Computed values

orthorhombic SrBaTi$_{2}$O$_{6}$ (space group Amm2) by r²SCAN -> electron effective mass 0.72 m_e
rhombohedral Cs$_{2}$ClBr (space group R$\bar{3}$m) by TPSS -> electron effective mass 0.42 m_e
monoclinic TaNbV$_{2}$O$_{10}$ (space group Pm), +1% (100) biaxial strain by PBE -> electron effective mass 1.28 m_e
HfZrO4 (space group I41/a), +1.5% uniaxial strain along [001] by r²SCAN -> electron effective mass 0.94 m_e
trigonal GaAl$_{2}$N$_{3}$ (space group P3m1) by PBE+D3(BJ) -> electron effective mass 0.25 m_e
monoclinic Ga$_{2}$Al$_{2}$SnO$_{8}$ (space group C2/m) by PBEsol -> electron effective mass 0.32 m_e
tetragonal GeSiS$_{4}$ (space group I$\bar{4}$), +3.6% strain along [110], no Poisson relaxation by WC -> electron effective mass 0.71 m_e
MgTa2O6 (space group P42/mnm), +3.6% uniaxial strain along [001] by RPBE (remark: doubtful: the k-points may have missed a band edge, or a crossing of bands) -> electron effective mass 1.32 m_e
orthorhombic ZnInAlO$_{4}$ (space group Imma), ε_[010] = -1.5%, uniaxial by r²SCAN -> electron effective mass 0.28 m_e
cubic TlI (thallium(I) iodide) (space group F$\bar{4}$3m) by PBEsol -> electron effective mass 0.66 m_e
InSe (indium monoselenide), two-dimensional structure, biaxial strain ε$_{∥}$ = +2% by LDA -> electron effective mass 0.16 m_e
orthorhombic W$_{3}$MoO$_{12}$ (space group Pmm2), -3% (001) biaxial strain by PBEsol (remark: doubtful: the gap is so narrow that the bands may be inverted) -> electron effective mass 0.23 m_e
monoclinic Sc$_{2}$InAl$_{2}$N$_{5}$ (space group C2/m) by rev-vdW-DF2 -> electron effective mass 0.54 m_e
monoclinic Ge$_{3}$Si$_{3}$N$_{8}$ (space group Cc) by r²SCAN -> electron effective mass 0.38 m_e
monoclinic Ge$_{5}$STe$_{4}$ (space group Cm), (001) plane strained biaxially by +2.4%, remaining dimensions unchanged by GLLB-SC -> electron effective mass 0.26 m_e
tetragonal NaBaHfBiO$_{6}$ (space group P4$_{2}$/mmc) by r²SCAN (remark: doubtful) -> electron effective mass 0.36 m_e